Task: estimate the r2SCAN ΔSCF on r2SCAN+rVV10 geometries result for a Cl atom (in Cl3W; bonded to W, and to 2 Ru of the surface) of the adsorbed product of the step WCl4* → WCl3* + Cl* (earlier: WCl5 dissociates at its bond to Cl) on clean Ru(0001) surface (surface coverage 0.99 nm⁻²) (remark: its lab check passed, but had no case like this; the product may have lower forms).
Answer: chlorine 2p3/2 electron binding energy below the Fermi level after calibration against a single experimental peak 199.00 eV

Task: estimate the ωB97M-V/C-PCM//B3LYP-D4 result for the hydrolysis of the Si–H bond of Si(OH)F₂-H in water (associative mechanism, in pure water, 3 extra water molecules treated explicitly) (remark: this method missed its lab check; the change with temperature is unreliable).
Answer: log10(k_Eyring/s⁻¹) per bond at 80 °C in pure water -0.9 and log10(k_Eyring/s⁻¹) per bond at 160 °C in pure water 0.3

Task: estimate the HISS + transition-state theory with r2SCAN prefactors result for an O vacancy in amorphous In-Ga-Zn oxide (In:Ga:Zn = 1:2:1) (171-atom sample no. 5) (remark: a learned potential made the glass; not checked against measurements; corrected for the glass's own relaxation).
Answer: log10 D (cm²/s) at 100 °C, EF at the CBM, with trapping in charge state 0 -39.3, log10 D (cm²/s) at 200 °C, EF at the CBM, with trapping in charge state 0 -31.0, log10 D (cm²/s) at 300 °C, EF at the CBM, with trapping in charge state 0 -25.5 and log10 D (cm²/s) at 400 °C, EF at the CBM, with trapping in charge state 0 -21.6

Task: estimate the HSE06-D3//r2SCAN+rVV10 result for Ti(OiPr)4 adsorbed on fluorinated wurtzite ZnO(10-10), with 11.9 F per nm² (coverage 0.50 per nm², intact) (remark: not checked against measurements; the surface is metastable, as it has a lower form; a bond of the surface opens).
Answer: adsorption energy E_ads (negative = exothermic) -2.20 eV

Q: What does r²SCAN give for the metal with the most spin at an O vacancy holding one H (charge 0; with one electron trapped on metals) in amorphous In-Ga mixed oxide with a molar In-to-Ga ratio of 1:5 (remark: not checked against measurements; a learned potential made the glass; this method's Ga and In couplings were 30 to 70% too small in two measured radicals; the isotropic part lacks core polarization; such forms are almost never the stable ones; most sites may ionize in a larger cell; some sites aren't minima in HSE06)?
A: The isotropic ¹¹⁵In hyperfine coupling (mean over 5 sites where that is In) is 4616 MHz, the A_iso(¹¹⁵In) (min. of 5 sites where that metal is In) is 2867 MHz, the ¹¹⁵In isotropic hyperfine parameter a_iso (upper end of the range over 5 sites where that metal is In) is 6465 MHz and the scatter (1σ) of the isotropic ¹¹⁵In hyperfine coupling (over 5 sites where that is In) is 1484 MHz.

Q: What does HSE06 give for a carbon dopant on a silicon site in low quartz (SiO₂) (charge -1, spin 1/2, about C1 symmetry, nucleus: Si with 4 O at 1.60 to 1.63 Å, 2.9 Å from the atom with the most spin) (remark: this charge is never the stable one; the isotropic part lacks core polarization)?
A: The Fermi-contact hyperfine coupling a for silicon-29 is -60.4 MHz and the A_dip(²⁹Si) (A∥ = A_iso + 2A_dip) is -4.02 MHz.

Task: estimate the r2SCAN+rVV10 result for a free-standing wurtzite (P6_3mc) GaN(0001) slab with 3 cation layers (2×2 cell, adsorbates: OH⁻ (positive face) and H⁺ (negative face), coverage 3 per 35 Å² on each face) (remark: not checked against measurements; sensitive to the arrangement of H).
Answer: electron potential energy in vacuum outside the positive polar surface minus that outside the negative one 2.42 eV

Task: estimate the HSE06 ΔSCF on r2SCAN+rVV10 geometries result for a surface Al atom (bonded to 3 O, and to N of the adsorbate; 0.4 Å above the adsorbate-free surface's top heavy atom) beside reacted SiH3(NiPr2) (split into C6H16NSi (on Al and O) and H (on Al)) on clean α-Al₂O₃(0001) slab (surface coverage 0.73 nm⁻²) (remark: its lab check passed, but had no case like this; its calibration, in a metal, may not carry over; other products may be lower).
Answer: Al 2p3/2 core-level binding energy (CLBE, from the surface's pre-adsorption vacuum level, aligned to one measured peak) 78.91 eV